Computed values

We ran rev-vdW-DF2 on lanarkite-type dilead molybdate and found that its magnetic moment per atom is 0.00 μ_B/atom.
In the lab, CdIn2Te4 (I-4) shows a band gap of 1.15 eV (indirect). When defect chalcopyrite cadmium indium telluride is calculated with an optimally tuned hybrid with spin-orbit coupling, the computed band gap E$_{g}$ is 1.59 eV.
We ran r²SCAN+rVV10 on triclinic LiBr$_{3}$·2H$_{2}$O [P1] (remark: without LO-TO splitting) and found that its highest phonon wavenumber at q = 0 (without LO–TO splitting) is 3710 cm⁻¹.
When RaPbW2O8 [I-4] is calculated with DFT (r2SCAN), the formation enthalpy is -2.44 eV atom⁻¹.
We ran optB86b-vdW on AlOI [Pca21] and found that its mass density is 4.13 g cm⁻³ and its energy relative to competing phases is 75 meV per atom.
We ran DFT (r2SCAN) on monoclinic Ga$_{3}$AsS$_{3}$ [Pc] and found that its mean atomic volume is 22.6 A^3/atom.
We ran DFT (r2SCAN) on tetragonal Li$_{2}$NiAsH [P4/mmm] and found that its magnetic moment per atom is 0.00 μ_B/atom.
When monoclinic magnesium chlorite (Mg(ClO$_{2}$)$_{2}$) [C2/m] is calculated with r²SCAN+rVV10 (remark: without LO-TO splitting), the highest phonon wavenumber at q = 0 (without LO–TO splitting) is 884 cm⁻¹.
When Ni5PtSnTe2 [I4mm] is calculated with DFT (r2SCAN), the formation enthalpy is -0.14 eV atom⁻¹.
When NaCl-type potassium hydride is calculated with the Wannier-Mott model (on r²SCAN's masses and permittivity), the Wannier–Mott exciton Rydberg energy Ry* is 0.749 eV and the exciton Bohr radius (Wannier-Mott model) is 3.7 Å.
We ran DFT (r2SCAN) on rhombohedral Ra$_{3}$Au$_{2}$ [R-3] and found that its magnetic moment per atom is 0.00 μ_B/atom.
When orthorhombic K$_{3}$NbMoO$_{7}$ [Cmc2$_{1}$] is calculated with DFT (r2SCAN), the mean atomic volume is 14.4 A^3/atom.
We ran hybrid DFT (HSE06) on chalcopyrite AgFeSe$_{2}$ and found that its computed E$_{g}$ (direct) is 1.81 eV.
We ran DFT (r2SCAN) on orthorhombic Li$_{2}$B [Cmcm] and found that its mean atomic volume is 13.6 A^3/atom.
In experiments on Au5Sn (R32), the formation enthalpy is -34.8 kJ/mol (ζ′, hcp). When ζ′-Au$_{5}$Sn is calculated with DFT (r2SCAN), the formation enthalpy is -0.01 eV atom⁻¹.
We ran PBEsol, Reuss's bound at 300 K on tetragonal KPd$_{2}$Si$_{2}$ [I4/mmm] and found that its PBEsol Reuss bulk modulus K$_{R}$ at 300 K is 58.3 GPa.
When cubic SrNiH$_{3}$ [Pm-3m] is calculated with DFT (r2SCAN), the magnetic moment per atom is 0.00 μ_B/atom.
We ran r²SCAN+rVV10 on tetragonal SiS$_{4}$ [I4$_{1}$/amd] and found that its mean atomic volume is 25.5 A^3/atom.
We ran hybrid DFT (HSE06) on monoclinic KLaZr$_{2}$O$_{6}$ [Cm] and found that its computed E$_{g}$ (direct) is 5.32 eV.
When Lu2HgO2Cl4 [P-3m1] is calculated with DFT (r2SCAN), the mass density is 6.26 g cm⁻³, the energy relative to competing phases is 22 meV per atom and the atomization energy per atom is 4.72 eV atom⁻¹.
When scheelite-type lutetium orthovanadate [I4$_{1}$/a] is calculated with DFT (PBEsol), the total (electronic + ionic) dielectric constant is 16.9.
When orthorhombic Tl$_{2}$IBr [Pmma] is calculated with r²SCAN+rVV10, the m*$_{DOS}$,e is 0.70 m_e, the m*$_{e}$ along the lightest axis is 0.29 m_e, the m*$_{e}$ along the heaviest axis is 0.87 m_e, the vertical energy gap from the conduction band edge to the next band up is 0.53 eV, the m*$_{DOS}$,h is 1.77 m_e and the minimum eigenvalue of the hole effective-mass tensor is 0.34 m_e.
When cubic Ba$_{2}$BiRhO$_{6}$ [Fm-3m] is calculated with DFT (r2SCAN), the magnetic moment per atom is 0.19 μ_B/atom.
In experiments on CuTe2Br (P21/c), the optical gap is 1.2 eV (single crystal, 298 K, spectral reflectance). We ran HSE06+D3 on monoclinic CuTe$_{2}$Br [P2$_{1}$/c] and found that its computed E$_{g}$ (direct) is 1.55 eV, its mass density is 6.17 g cm⁻³ and its energy relative to competing phases is -28 meV per atom.